r2SCAN + T-matrix and Boltzmann transport gives a Te substitutional on C in 3C-carborundum (No. 216) (charge +2, no free-carrier scattering) (remark: this method missed its lab check on dopants that give free carriers; the defect's scattering is probably a little low; may not be converged in the phonon mesh) a threshold defect concentration (lowering the lattice thermal conductivity at 300 K by 10%) of 1.5e+18 cm⁻³ and a threshold defect concentration (lowering the lattice thermal conductivity at 300 K by 50%) of 4e+19 cm⁻³.
PBEsol (partly with r2SCAN force constants) + T-matrix and Boltzmann transport predicts that a Mn substitutional on Ga in cubic gallium monoarsenide (charge -1, 5 unpaired electrons, no free-carrier scattering) (remark: the same calculation in r2SCAN missed its lab check on dopants that give free carriers; the defect's scattering is probably a little low; leaves out scattering by the defect's spin or reorientation) has a threshold defect concentration (lowering the lattice thermal conductivity at 300 K by 10%) of 2e+19 cm⁻³ and a threshold defect concentration (lowering the lattice thermal conductivity at 300 K by 50%) of 4e+20 cm⁻³.
HSE06 (partly with r2SCAN force constants) + T-matrix and Boltzmann transport gives a Ta substitutional on Sn in cassiterite (tin(IV) oxide) (charge +1, no free-carrier scattering, averaged over directions) (remark: the same calculation in r2SCAN missed its lab check on dopants that give free carriers; the defect's scattering is probably a little low) a threshold defect concentration (lowering the lattice thermal conductivity at 300 K by 10%) of 3.5e+19 cm⁻³ and a threshold defect concentration (lowering the lattice thermal conductivity at 300 K by 50%) of 6.5e+20 cm⁻³.
HSE06 (partly with r2SCAN force constants) + T-matrix and Boltzmann transport gives Ti on Zn's site in ZnInGaO4 (R3m) (ordered model, charge +2, no free-carrier scattering, averaged over directions) (remark: the same calculation in r2SCAN missed its lab check on dopants that give free carriers; the defect's scattering is probably a little low; the real, disordered material conducts heat much less well) a threshold defect concentration (lowering the lattice thermal conductivity at 300 K by 10%) of 5.8e+19 cm⁻³.